Simulation summary

LuNiOsSi2 (lutetium nickel osmium silicide) (I-4m2, No. 119) / r2SCAN meta-GGA / hyperbolic bandwidth: 0.00 eV / mean ε2 over 800–2500 nm (interband only, no Drude term): 30
Ca3 Ir2 La1 Mn2 O12 (P1, No. 1) / r²SCAN+U / magnetization: 0.25 T / spin polarization ratio at the Fermi level: 100 %
K2 O6 S3 (Pnma, No. 62) / r2SCAN meta-GGA / ΔH_f: -1.60 eV per atom [experiment: formation enthalpy -1678.2 kJ/mol (K5_1 type, 298 K)]
Sc-Hf-Ag compound ScHfAg (Cmcm, No. 63) / r2SCAN meta-GGA / mean net atomic charge of Sc from Bader analysis: 1.41 e / mean net atomic charge of Hf from Bader analysis: -0.12 e / mean net atomic charge of Ag from Bader analysis: -1.29 e